Simulation summary

- antipolar orthorhombic (Pbca) ZrO2 doped with 6.25 cat.% La, charge-compensated by oxygen vacancies on 1.56% of the O sites, Zr30La2O63 SQS supercell, one configuration, matched to the polar phase's (111) plane at +1% biaxial strain, own lowest-energy orientation: LDA (remark: not checked against measurements) ΔE vs. polar Pca21 film -7.1 meV per formula unit
- Sc-substituted m-phase HfO2 (P21/c) with a Sc cation fraction of 6.25% and a compensating O-vacancy fraction of 1.56%, Hf30Sc2O63 SQS supercell, one configuration, matched to the polar phase's (001) plane at -2% biaxial strain, own lowest-energy orientation: HSE06 on r2SCAN+rVV10 geometries (remark: not checked against measurements) ΔE vs. polar Pca21 film -54.0 meV per formula unit
- Y:HfO2 in the non-polar Pbcn phase, with Y on 6.25% of cation sites and compensating V_O on 1.56% of O sites, Hf30Y2O63 SQS supercell, one configuration, matched to the polar phase's (111) plane at +3% biaxial strain, own lowest-energy orientation: HSE06 on r2SCAN+rVV10 geometries (remark: not checked against measurements) ΔE vs. polar Pca21 film 5.4 meV per formula unit
- t-Hf0.5Zr0.5O2:Sr (P42/nmc) with 3.12% Sr on the cation sublattice and 1.56% charge-compensating V_O on the O sublattice, Zr16Hf15SrO63 SQS supercell, one configuration, matched to the polar phase's (111) plane at -2% biaxial strain, own lowest-energy orientation: LDA (remark: the same calculation in r2SCAN+rVV10 missed its lab check; the tetragonal cell is distorted, and is tetragonal only on average) ΔE vs. polar Pca21 film 2.6 meV per formula unit